Relaxed structures from a DFT study of Au on Si's site at the Frank partial of vacancy type in Si (Fd-3m)

They can include metastable forms and reference structures, such as a clean host or a free molecule. Learned potentials proposed many of the starting structures, and made any amorphous part.

The defect in the dipole's cell (AuSi615, charge -1), relaxed in r2SCAN:
616
Lattice="21.269 -20.057 -2.2998 19.0102 20.057 1.6686 0 0 15.3992" pbc="T T T"
Si 34.03 -6.048 -0.574
Si 34.029 -3.651 -0.585
Si 29.586 -3.141 -0.589
Si 36.265 -2.789 -0.602
Si 31.851 -7.047 -0.534
Si 22.988 -13.382 -0.358
Si 23.021 -11.029 -0.363
Si 29.713 -10.599 -0.443
Si 25.251 -10.157 -0.392
Si 25.287 -7.796 -0.393
Si 20.732 -7.296 -0.358
Si 27.482 -6.802 -0.434
Si 20.734 -4.988 -0.356
Si 27.518 -4.428 -0.43
Si 22.933 -4.206 -0.366
Si 18.624 -1.128 -0.37
Si 18.42 -17.277 -0.324
Si 20.697 -16.523 -0.338
Si 20.729 -14.172 -0.335
Si 16.152 -13.333 -0.292
Si 16.182 -10.969 -0.29
Si 18.467 -10.345 -0.326
Si 18.492 -8.025 -0.336
Si 14.02 -6.877 -0.294
Si 14.046 -4.542 -0.332
Si 16.354 -4.164 -0.346
Si 22.753 -1.925 -0.305
Si 11.753 -9.714 -0.193
Si 11.732 -7.325 -0.163
Si 24.851 -1.085 -0.227
Si 24.784 1.188 -0.206
Si 7.36 -6.049 -0.087
Si 7.395 -3.631 -0.044
Si 9.667 -2.883 -0.048
Si 2.818 -0.377 0.048
Si 0.568 0.395 0.031
Si 27.053 1.459 -0.029
Si 7.319 0.441 0.132
Si 9.556 -0.346 0.243
Si 30.58 0.373 1.162
Si 32.883 -2.871 1.343
Si 13.194 -1.363 1.27
Si 32.854 -0.434 1.268
Si 39.693 -0.378 1.313
Si 37.442 0.394 1.299
Si 30.706 -6.305 1.394
Si 30.696 -3.865 1.374
Si 15.472 -1.136 1.425
Si 30.516 2.874 1.41
Si 32.809 3.639 1.403
Si 32.881 6.058 1.425
Si 26.364 -13.256 1.538
Si 26.392 -10.88 1.527
Si 28.574 -9.882 1.487
Si 28.609 -7.493 1.486
Si 24.118 -7.138 1.54
Si 24.127 -4.811 1.548
Si 26.32 -3.899 1.515
Si 15.466 1.129 1.519
Si 28.536 7.364 1.493
Si 28.515 9.747 1.512
Si 21.852 -17.285 1.582
Si 24.112 -16.487 1.572
Si 17.301 -14.127 1.62
Si 24.134 -14.125 1.563
Si 19.58 -13.424 1.593
Si 19.615 -11.084 1.592
Si 21.868 -10.315 1.566
Si 15.081 -10.114 1.64
Si 21.894 -7.981 1.562
Si 15.099 -7.762 1.625
Si 17.392 -7.243 1.591
Si 17.431 -4.942 1.579
Si 19.653 -4.214 1.574
Si 12.974 -3.65 1.591
Si 19.644 -1.907 1.566
Si 21.785 -1.115 1.627
Si 17.579 1.948 1.595
Si 23.909 4.188 1.593
Si 26.17 4.698 1.569
Si 26.235 6.997 1.564
Si 21.788 8.041 1.639
Si 21.799 10.361 1.641
Si 24.078 10.993 1.604
Si 24.093 13.352 1.62
Si 12.803 -10.686 1.712
Si 26.027 -1.631 1.701
Si 21.82 1.188 1.672
Si 17.369 4.225 1.669
Si 12.781 4.413 1.735
Si 19.566 5.004 1.656
Si 19.551 7.311 1.664
Si 14.996 7.8 1.709
Si 15.026 10.16 1.716
Si 17.253 11.041 1.683
Si 17.281 13.394 1.687
Si 19.536 14.189 1.662
Si 19.563 16.539 1.674
Si 21.836 17.296 1.663
Si 8.415 -6.994 1.822
Si 10.66 -6.366 1.786
Si 10.669 -3.947 1.834
Si 23.99 1.917 1.794
Si 12.806 6.79 1.753
Si 10.561 10.601 1.777
Si 3.977 -3.546 1.911
Si 6.25 -2.799 1.899
Si 3.991 2.803 1.947
Si 10.697 3.143 1.932
Si 6.228 3.662 1.937
Si 6.237 6.055 1.911
Si 8.418 7.053 1.879
Si 6.198 -0.386 2.031
Si 27.392 0.269 2.011
Si 3.959 0.41 1.984
Si 10.578 0.679 2.226
Si 29.534 -0.556 3.119
Si 12.625 -0.113 3.137
Si 36.275 -2.791 3.238
Si 36.296 -0.396 3.206
Si 34.052 0.397 3.177
Si 31.858 -7.059 3.302
Si 34.036 -6.056 3.269
Si 34.045 -3.662 3.252
Si 29.521 -3.112 3.298
Si 33.996 2.815 3.296
Si 36.272 3.564 3.273
Si 29.712 -10.599 3.406
Si 27.469 -6.809 3.423
Si 27.491 -4.439 3.441
Si 16.471 -1.897 3.369
Si 14.252 1.583 3.438
Si 29.352 3.765 3.381
Si 29.521 6.293 3.382
Si 31.782 6.967 3.355
Si 18.422 -17.278 3.52
Si 20.698 -16.524 3.509
Si 20.729 -14.174 3.512
Si 22.987 -13.385 3.491
Si 16.166 -13.318 3.548
Si 23.02 -11.034 3.486
Si 18.481 -10.324 3.52
Si 25.249 -10.164 3.457
Si 18.515 -8 3.511
Si 25.281 -7.807 3.457
Si 20.759 -7.256 3.491
Si 20.784 -4.935 3.491
Si 14.044 -4.546 3.516
Si 16.351 -4.166 3.501
Si 22.995 -4.118 3.485
Si 22.88 -1.807 3.55
Si 18.613 -1.131 3.472
Si 18.607 1.169 3.52
Au 25.681 1.426 3.501
Si 26.963 3.633 3.495
Si 25.166 7.797 3.527
Si 25.166 10.136 3.524
Si 27.444 10.675 3.458
Si 16.196 -10.953 3.555
Si 14.019 -6.88 3.554
Si 24.998 -0.916 3.649
Si 20.761 1.931 3.577
Si 13.983 3.864 3.634
Si 20.672 4.238 3.571
Si 16.171 4.816 3.604
Si 22.889 4.953 3.556
Si 16.164 7.143 3.625
Si 22.888 7.253 3.558
Si 18.389 7.994 3.595
Si 18.404 10.327 3.602
Si 13.882 10.881 3.646
Si 20.657 11.101 3.572
Si 13.907 13.258 3.641
Si 20.682 13.44 3.581
Si 16.133 14.136 3.615
Si 22.958 14.149 3.555
Si 16.152 16.5 3.614
Si 18.41 17.302 3.601
Si 11.752 -9.72 3.652
Si 11.73 -7.33 3.683
Si 11.668 7.487 3.689
Si 11.703 9.877 3.689
Si 7.36 -6.049 3.763
Si 7.395 -3.632 3.806
Si 9.666 -2.884 3.801
Si 9.55 3.891 3.85
Si 9.559 6.321 3.801
Si 2.816 -0.376 3.896
Si 0.566 0.395 3.876
Si 7.366 2.877 3.864
Si 7.317 0.441 3.981
Si 9.554 -0.347 4.092
Si 28.116 1.257 4.122
Si 13.194 -1.365 5.118
Si 33.014 -0.46 5.106
Si 30.801 0.334 5.054
Si 37.443 0.394 5.143
Si 30.721 -6.329 5.229
Si 30.732 -3.902 5.182
Si 32.92 -2.889 5.18
Si 39.694 -0.376 5.16
Si 30.573 2.854 5.233
Si 32.847 3.654 5.231
Si 28.575 -9.884 5.338
Si 28.613 -7.496 5.334
Si 15.473 -1.138 5.273
Si 32.899 6.072 5.254
Si 28.541 7.348 5.32
Si 21.851 -17.284 5.432
Si 24.112 -16.487 5.422
Si 24.134 -14.125 5.413
Si 19.581 -13.423 5.441
Si 26.364 -13.256 5.389
Si 19.615 -11.084 5.44
Si 26.393 -10.88 5.377
Si 21.868 -10.316 5.413
Si 21.893 -7.983 5.412
Si 17.403 -7.234 5.438
Si 24.116 -7.142 5.387
Si 17.438 -4.935 5.423
Si 24.12 -4.817 5.406
Si 19.66 -4.211 5.416
Si 26.303 -3.894 5.393
Si 12.973 -3.652 5.439
Si 19.644 -1.906 5.398
Si 15.467 1.127 5.365
Si 21.933 1.173 5.441
Si 17.58 1.946 5.432
Si 24.155 1.852 5.394
Si 26.254 6.931 5.45
Si 28.516 9.736 5.365
Si 17.302 -14.126 5.465
Si 15.105 -10.093 5.488
Si 15.112 -7.747 5.473
Si 21.785 -1.124 5.454
Si 23.941 4.137 5.486
Si 17.372 4.224 5.514
Si 26.205 4.613 5.485
Si 19.571 5.003 5.497
Si 19.552 7.31 5.513
Si 21.79 8.039 5.485
Si 21.8 10.359 5.49
Si 17.251 11.042 5.532
Si 24.078 10.992 5.458
Si 17.279 13.395 5.535
Si 24.093 13.352 5.472
Si 19.534 14.19 5.511
Si 19.561 16.54 5.522
Si 21.835 17.297 5.511
Si 12.831 -10.648 5.56
Si 10.659 -6.369 5.634
Si 26.08 -1.615 5.575
Si 12.779 4.416 5.583
Si 12.803 6.794 5.601
Si 14.994 7.803 5.557
Si 15.023 10.163 5.564
Si 10.564 10.594 5.62
Si 8.414 -6.995 5.672
Si 10.668 -3.949 5.683
Si 6.249 -2.798 5.748
Si 8.417 7.054 5.728
Si 3.976 -3.544 5.761
Si 3.958 0.411 5.833
Si 3.99 2.804 5.797
Si 10.695 3.144 5.781
Si 6.228 3.662 5.786
Si 6.237 6.056 5.761
Si 6.198 -0.385 5.881
Si 27.81 -0.091 6.018
Si 10.575 0.679 6.074
Si 29.833 -0.788 6.924
Si 12.623 -0.113 6.984
Si 34.104 0.397 7.046
Si 34.039 -6.059 7.125
Si 34.052 -3.666 7.108
Si 29.647 -3.214 7.144
Si 36.282 -2.791 7.092
Si 36.333 -0.396 7.073
Si 34.011 2.814 7.134
Si 36.282 3.565 7.121
Si 31.861 -7.061 7.155
Si 16.48 -1.894 7.215
Si 29.616 3.962 7.189
Si 29.613 6.388 7.225
Si 31.857 7.018 7.199
Si 22.989 -13.381 7.341
Si 23.022 -11.029 7.335
Si 29.713 -10.6 7.257
Si 25.253 -10.157 7.307
Si 25.289 -7.797 7.306
Si 20.736 -7.294 7.341
Si 27.484 -6.8 7.275
Si 20.736 -4.987 7.343
Si 27.527 -4.425 7.291
Si 16.357 -4.163 7.347
Si 22.934 -4.209 7.338
Si 18.626 -1.13 7.312
Si 18.653 1.171 7.328
Si 14.249 1.583 7.28
Si 27.443 10.673 7.305
Si 18.427 -17.276 7.373
Si 20.701 -16.521 7.361
Si 20.731 -14.171 7.362
Si 16.174 -13.324 7.402
Si 16.193 -10.96 7.406
Si 18.475 -10.34 7.371
Si 18.497 -8.02 7.361
Si 14.023 -6.876 7.403
Si 14.048 -4.541 7.365
Si 22.767 -1.928 7.39
Si 20.82 1.934 7.352
Si 27.313 3.652 7.375
Si 20.657 4.236 7.42
Si 16.172 4.816 7.448
Si 22.867 4.942 7.399
Si 22.894 7.247 7.398
Si 25.172 7.789 7.377
Si 18.387 7.995 7.441
Si 25.167 10.131 7.376
Si 18.403 10.328 7.45
Si 20.655 11.102 7.419
Si 20.681 13.441 7.429
Si 22.957 14.15 7.404
Si 18.41 17.303 7.45
Si 11.758 -9.715 7.502
Si 11.732 -7.325 7.533
Si 24.874 -1.105 7.48
Si 24.877 1.166 7.489
Si 13.983 3.865 7.48
Si 16.163 7.144 7.472
Si 11.667 7.488 7.539
Si 11.702 9.878 7.539
Si 13.881 10.881 7.496
Si 13.907 13.258 7.491
Si 16.133 14.136 7.464
Si 16.153 16.5 7.462
Si 7.359 -6.048 7.612
Si 7.394 -3.63 7.656
Si 9.666 -2.884 7.65
Si 2.815 -0.374 7.745
Si 0.565 0.396 7.726
Si 27.159 1.349 7.727
Si 7.364 2.877 7.714
Si 9.548 3.891 7.7
Si 9.559 6.321 7.651
Si 7.317 0.442 7.832
Si 9.557 -0.346 7.944
Si 32.996 -0.44 8.948
Si 30.773 0.34 8.852
Si 32.927 -2.88 9.036
Si 13.197 -1.362 8.965
Si 39.706 -0.377 9.02
Si 37.463 0.396 9.008
Si 30.732 -6.352 9.099
Si 30.763 -3.935 9.072
Si 15.475 -1.138 9.117
Si 30.611 2.896 9.082
Si 32.877 3.649 9.08
Si 32.91 6.071 9.111
Si 26.363 -13.256 9.239
Si 26.392 -10.88 9.228
Si 28.576 -9.886 9.19
Si 28.614 -7.499 9.189
Si 24.124 -7.134 9.238
Si 26.32 -3.858 9.23
Si 15.482 1.128 9.193
Si 17.6 1.946 9.248
Si 28.551 7.35 9.176
Si 28.519 9.74 9.212
Si 21.848 -17.284 9.287
Si 24.11 -16.487 9.275
Si 17.307 -14.125 9.321
Si 24.133 -14.124 9.264
Si 19.585 -13.422 9.294
Si 19.617 -11.083 9.292
Si 21.872 -10.314 9.265
Si 15.104 -10.095 9.339
Si 21.896 -7.981 9.262
Si 15.107 -7.749 9.324
Si 17.397 -7.24 9.289
Si 17.424 -4.942 9.276
Si 24.129 -4.806 9.252
Si 19.642 -4.223 9.27
Si 12.975 -3.649 9.288
Si 19.621 -1.917 9.254
Si 21.762 -1.145 9.31
Si 21.736 1.157 9.339
Si 23.946 4.186 9.327
Si 26.251 4.559 9.304
Si 19.559 5.002 9.345
Si 26.263 6.899 9.285
Si 21.789 8.037 9.325
Si 21.799 10.358 9.335
Si 24.077 10.994 9.304
Si 24.092 13.354 9.32
Si 12.83 -10.647 9.412
Si 26.084 -1.57 9.407
Si 23.882 1.914 9.406
Si 17.365 4.22 9.361
Si 12.779 4.414 9.43
Si 12.804 6.793 9.45
Si 19.551 7.31 9.357
Si 14.994 7.802 9.406
Si 15.023 10.162 9.414
Si 17.249 11.043 9.38
Si 17.278 13.395 9.384
Si 19.533 14.192 9.359
Si 19.561 16.542 9.371
Si 21.834 17.3 9.36
Si 8.415 -6.993 9.519
Si 10.661 -6.367 9.484
Si 10.669 -3.947 9.532
Si 10.565 10.592 9.472
Si 3.974 -3.539 9.609
Si 6.248 -2.796 9.598
Si 3.988 2.804 9.648
Si 10.696 3.144 9.63
Si 6.226 3.661 9.637
Si 6.236 6.055 9.611
Si 8.417 7.053 9.579
Si 6.194 -0.384 9.731
Si 27.702 0.134 9.729
Si 3.953 0.411 9.685
Si 10.586 0.679 9.926
Si 29.716 -0.683 10.695
Si 12.639 -0.107 10.834
Si 36.285 -2.791 10.945
Si 36.322 -0.395 10.922
Si 34.09 0.401 10.892
Si 31.87 -7.074 11.017
Si 34.042 -6.056 10.976
Si 34.056 -3.66 10.963
Si 29.595 -3.153 10.962
Si 34.017 2.817 10.994
Si 36.287 3.568 10.975
Si 29.612 3.972 11.043
Si 29.715 -10.604 11.107
Si 27.478 -6.796 11.122
Si 27.509 -4.418 11.135
Si 16.464 -1.899 11.068
Si 14.277 1.585 11.124
Si 29.615 6.394 11.084
Si 31.859 7.02 11.052
Si 18.415 -17.277 11.232
Si 20.694 -16.524 11.216
Si 20.728 -14.173 11.216
Si 22.986 -13.383 11.193
Si 23.021 -11.031 11.187
Si 18.473 -10.341 11.222
Si 25.251 -10.159 11.158
Si 18.495 -8.022 11.212
Si 25.286 -7.799 11.157
Si 20.735 -7.296 11.191
Si 20.733 -4.989 11.193
Si 14.041 -4.545 11.216
Si 16.347 -4.168 11.2
Si 22.933 -4.21 11.184
Si 22.761 -1.93 11.243
Si 18.605 -1.133 11.167
Si 18.56 1.167 11.201
Si 20.699 1.939 11.249
Si 27.306 3.685 11.249
Si 22.867 4.968 11.249
Si 22.885 7.266 11.25
Si 25.173 7.781 11.212
Si 25.169 10.126 11.214
Si 27.444 10.675 11.153
Si 22.954 14.157 11.25
Si 16.17 -13.325 11.254
Si 16.191 -10.961 11.258
Si 14.019 -6.879 11.254
Si 24.871 -1.112 11.322
Si 13.981 3.862 11.329
Si 20.652 4.245 11.265
Si 16.165 4.813 11.297
Si 16.163 7.141 11.32
Si 18.387 7.995 11.288
Si 18.401 10.328 11.298
Si 13.884 10.879 11.348
Si 20.653 11.104 11.265
Si 13.91 13.255 11.345
Si 20.679 13.443 11.277
Si 16.135 14.135 11.316
Si 16.156 16.499 11.315
Si 18.413 17.302 11.303
Si 11.755 -9.715 11.355
Si 11.729 -7.326 11.385
Si 24.849 1.155 11.363
Si 11.668 7.486 11.389
Si 11.704 9.876 11.39
Si 7.36 -6.045 11.46
Si 7.396 -3.629 11.504
Si 9.668 -2.883 11.5
Si 9.55 3.89 11.549
Si 9.56 6.319 11.501
Si 2.814 -0.376 11.603
Si 0.564 0.396 11.588
Si 27.12 1.394 11.58
Si 7.366 2.877 11.564
Si 7.319 0.441 11.68
Si 9.558 -0.346 11.791
Si 30.713 0.359 12.681
Si 13.199 -1.359 12.82
Si 32.948 -0.429 12.781
Si 30.721 -6.326 12.934
Si 30.733 -3.894 12.896
Si 32.909 -2.869 12.878
Si 39.686 -0.377 12.876
Si 37.431 0.394 12.869
Si 30.594 2.909 12.941
Si 32.865 3.651 12.934
Si 28.577 -9.886 13.036
Si 28.616 -7.498 13.031
Si 15.478 -1.136 12.978
Si 32.905 6.072 12.966
Si 28.544 7.356 13.032
Si 21.852 -17.285 13.134
Si 24.113 -16.487 13.123
Si 24.134 -14.124 13.114
Si 19.577 -13.426 13.146
Si 26.365 -13.255 13.089
Si 19.612 -11.086 13.144
Si 26.393 -10.879 13.077
Si 21.868 -10.315 13.116
Si 21.893 -7.982 13.113
Si 17.394 -7.242 13.14
Si 24.121 -7.133 13.088
Si 17.423 -4.943 13.127
Si 24.124 -4.805 13.101
Si 19.641 -4.224 13.12
Si 26.312 -3.851 13.08
Si 12.975 -3.647 13.14
Si 19.614 -1.918 13.104
Si 15.468 1.129 13.069
Si 17.58 1.948 13.142
Si 26.251 6.928 13.136
Si 28.516 9.745 13.063
Si 24.074 11.004 13.14
Si 17.294 -14.13 13.176
Si 15.1 -10.097 13.19
Si 15.105 -7.751 13.175
Si 21.754 -1.143 13.161
Si 21.691 1.158 13.189
Si 23.825 1.924 13.239
Si 17.358 4.225 13.211
Si 23.927 4.197 13.176
Si 26.226 4.597 13.157
Si 19.551 5.008 13.191
Si 19.547 7.315 13.208
Si 21.782 8.052 13.177
Si 21.796 10.369 13.182
Si 17.251 11.041 13.232
Si 17.278 13.394 13.237
Si 24.091 13.36 13.161
Si 19.534 14.189 13.212
Si 19.56 16.54 13.225
Si 21.834 17.298 13.213
Si 12.827 -10.649 13.264
Si 10.661 -6.365 13.335
Si 26.066 -1.562 13.263
Si 12.781 4.413 13.283
Si 12.805 6.792 13.301
Si 14.996 7.8 13.258
Si 15.024 10.16 13.266
Si 10.57 10.584 13.328
Si 8.415 -6.989 13.368
Si 10.67 -3.945 13.384
Si 6.25 -2.798 13.448
Si 8.419 7.05 13.428
Si 3.977 -3.546 13.46
Si 3.961 0.411 13.535
Si 3.99 2.804 13.498
Si 10.697 3.143 13.481
Si 6.228 3.662 13.486
Si 6.237 6.055 13.461
Si 6.2 -0.385 13.58
Si 27.674 0.151 13.569
Si 10.578 0.679 13.774
Si 29.673 -0.673 14.542
Si 12.625 -0.112 14.687
Si 36.268 -0.393 14.783
Si 34.009 0.395 14.761
Si 36.262 3.562 14.833
Si 16.479 -1.894 14.925
Si 33.978 2.813 14.86
Si 29.587 3.981 14.904
Si 29.603 6.402 14.943
Si 31.849 7.018 14.907
Si 14.253 1.584 14.988
Si 25.155 7.826 15.048
Si 27.441 10.682 15.004
Si 18.6 1.172 15.076
Si 20.748 1.945 15.143
Si 27.274 3.743 15.098
Si 20.638 4.249 15.109
Si 22.839 4.982 15.09
Si 22.879 7.278 15.097
Si 18.389 7.994 15.144
Si 25.16 10.157 15.054
Si 20.657 11.101 15.12
Si 20.682 13.44 15.13
Si 22.958 14.149 15.102
Si 13.983 3.865 15.183
Si 16.172 4.815 15.154
Si 16.164 7.142 15.174
Si 11.669 7.485 15.243
Si 11.704 9.875 15.248
Si 18.404 10.327 15.15
Si 13.883 10.881 15.2
Si 13.907 13.259 15.199
Si 16.133 14.136 15.169
Si 16.151 16.501 15.172
Si 18.408 17.302 15.156
Si 7.366 2.876 15.414
Si 9.55 3.89 15.4
Si 9.56 6.32 15.352
